Calculated properties

| Compound | Symmetry | Functional | Average net Bader charge per Ca atom [e] | Average net Bader charge per Rh atom [e] | Average net Bader charge per Sn atom [e] |
|---|---|---|---|---|---|
| CaRhSn3 | I4mm | r²SCAN | 1.44 | -1.11 | -0.11 |